Computed values

According to DFT-HSE06, H interstitial close to the Ge(111)/GeO2 interface (depth of 5.8 Å in amorphous GeO2 from interface 1, 1 O neighbor(s) in charge state +1, 1 O neighbor(s) in charge state -1) (remark: one site in one model; one charge is only metastable; includes a wider rearrangement of the stack; the H stays a proton, with its electrons on the stack's own atoms; its depth differs with its charge; this method missed its lab check) has a transition level above valence band of amorphous GeO2 (+1/-1) of 4.28 eV and a transition level below conduction band of amorphous GeO2 (+1/-1) of 0.91 eV.